tetragonal AgCuAl2S4 (No. 121) by PET-MAD-S 1.6+D3(BJ) (machine-learned potential) → lowest optical phonon at the zone centre (negative if imaginary) 68.83 cm⁻¹
tetragonal RhGaO4 (No. 109) by SevenNet-l3i5 (machine-learned potential) → lowest optical phonon at the zone centre (negative if imaginary) 91.11 cm⁻¹
monoclinic Ba2Ir3O8 (No. 12) by PBEsol → lowest optical phonon at the zone centre (negative if imaginary) 91.55 cm⁻¹
tetragonal Ca3CuN2O (No. 123) by MACE-MPA-0 (machine-learned potential) → lowest optical phonon at the zone centre (negative if imaginary) 105.9 cm⁻¹
tetragonal LaAg2SnGe (No. 107) by PBEsol → lowest optical phonon at the zone centre (negative if imaginary) 41.24 cm⁻¹
tetragonal CoPtNi2 (No. 119) by EAM (force field) → lowest optical phonon at the zone centre (negative if imaginary) 147.5 cm⁻¹
orthorhombic Ag2SnSe3 (No. 36) by PBEsol → lowest optical phonon at the zone centre (negative if imaginary) 21.87 cm⁻¹
rhombohedral YAgAl4Ge2 (No. 166) by PBEsol → lowest optical phonon at the zone centre (negative if imaginary) 56.64 cm⁻¹